finite-field PBEsol gives those unreacted O-H bonds that were held in place (2 per cell) around the step O-H* + MoO2Cl2 → O-MoO2Cl* + HCl on hydroxylated m-ZrO2(001) (7.5 μ-OH per nm²) (1.1 nm² cell) (remark: not checked against measurements; the product may have lower forms; each bond is taken as a local mode) a total IR intensity of their stretching modes after the reaction step (electric field normal to the surface) of 17 km/mol.
HSE06 ΔSCF on r²SCAN+rVV10 geometries gives a C atom (bonded to 2 O and C, and to O of the surface) of intact adsorbed acetic acid on clean α-Al2O3(1-102) (coverage 0.82 per nm²) (remark: at best metastable, as a reacted form is lower) a C 1s binding energy (referenced to the vacuum level of the adsorbate-free surface, calibrated to one measured line) of 295.13 eV.
r²SCAN predicts that antipolar orthorhombic (Pbca) Hf0.5Zr0.5O2 (clamped to the polar phase's (101) plane at +3% biaxial strain, in its own lowest orientation, one quasi-random Hf16Zr16O64 cell) (remark: not checked against measurements) has an energy relative to the polar orthorhombic Pca2_1 film of 2.1 meV per formula unit.
r²SCAN ΔSCF predicts that Be on Ga's site next to Ti on Ga's site in β-Ga2O3 (C2/m) (charge 0, on the Ga site with 4 O at 1.84 to 1.87 Å and the Ga site with 6 O at 1.94 to 2.08 Å, atom: Be with 4 O at 1.61 to 1.87 Å, part of the defect) (remark: such values missed their lab check, which had only other elements) has a Be 1s core-level binding energy shift relative to substitutional Be on the Ga site in charge state -1 of 0.60 eV.